First-principles data

crystal; symmetry; method; bulk modulus [GPa]
Al₄GaP₅; I4̄; PBE; 82
Al₂Ga₇InAs₁₀; Pm; PET-OMat-S (machine-learned potential); 59
WZr₂Hf₂C₅; R3̄m; PET-OMAD-S (machine-learned potential); 249
SnSi₅C₆; Cm; PET-OMAD-S (machine-learned potential); 196
TiHfSi₈C₁₀; Cm; MACE-MPA-0 (machine-learned potential); 189
Al₄BSb₂As₃; Imm2; SevenNet-0 (machine-learned potential); 71
Ru₃Al₂Sc; P3̄m1; PET-MAD-S 1.6 (machine-learned potential); 178
Al₃Cu₂Ag; P2/m; PET-OMAD-S (machine-learned potential); 114
NbTaB₂; Amm2; PBEsol; 291
MgCaGe; F4̄3m; PBE; 41
CdZnO₂; P4̄m2; PBEsol; 123
Ni₃FeSi₂; Amm2; PET-OMat-S (machine-learned potential); 176
Ga₂InSb₃; I4̄m2; LDA; 52
Ta₂TiHfO₈; I4/mmm; MACE-MPA-0 (machine-learned potential); 260
AlGa₂As₃; Cmc2₁; PBEsol; 71
Zr₂Hf₂CN₃; P3̄m1; MACE-MPA-0 (machine-learned potential); 248